Simulation summary

When Co8Sn (No. 139) is calculated with r2SCAN meta-GGA, the formation energy from the elements is 0.10 eV/atom.
We ran r2SCAN+rVV10 on HgIn4Te2Se (No. 10) and found that its formation energy from the elements is -0.34 eV/atom.
We ran r2SCAN+U on NiSnTeO6 (No. 163) and found that its formation energy from the elements is -1.45 eV/atom.
We ran r2SCAN meta-GGA on ordered Ta0.875Nb0.125 (No. 139) and found that its formation energy from the elements is 0.00 eV/atom.
When AgGe15Te8Se8 (No. 1) is calculated with r2SCAN meta-GGA, the formation energy from the elements is -0.09 eV/atom.
We ran r2SCAN meta-GGA on SrLaMgTaO6 (No. 7) and found that its formation energy from the elements is -3.40 eV/atom.
When In24Al7SbP32 (No. 215) is calculated with HSEsol, the formation energy from the elements is -0.36 eV/atom.
We ran r2SCANh on In26SbN27 (No. 216) and found that its formation energy from the elements is -0.05 eV/atom.
We ran r2SCAN meta-GGA on Pt5Se4 (P21/c) and found that its formation energy from the elements is -0.38 eV/atom. Measurements on it find a formation enthalpy of -241.67 kJ/mol.
When Y2NiAlGe5 (No. 38) is calculated with r2SCAN meta-GGA, the formation energy from the elements is -0.56 eV/atom.
When ordered In0.25Ga0.75N5O14 (No. 82) is calculated with HSE06+D3, the formation energy from the elements is -0.38 eV/atom.
We ran r2SCAN meta-GGA on TiSn2O6 (No. 65) and found that its formation energy from the elements is -2.32 eV/atom.
When BiInTe (No. 164) is calculated with r2SCAN meta-GGA, the formation energy from the elements is -0.30 eV/atom.
We ran r2SCAN meta-GGA on CaLaMgTaO6 (No. 7) and found that its formation energy from the elements is -3.42 eV/atom.
When La2NiSb2 (P63/mmc) is calculated with r2SCAN meta-GGA, the formation energy from the elements is -1.17 eV/atom.
We ran HSE06 hybrid DFT on InAlO3 (No. 194) and found that its formation energy from the elements is -2.36 eV/atom.